Simulation summary

Q: What does HSE06 give for VK3S4 (Pnma, No. 62)?
A: The calculated least direct gap is 2.60 eV.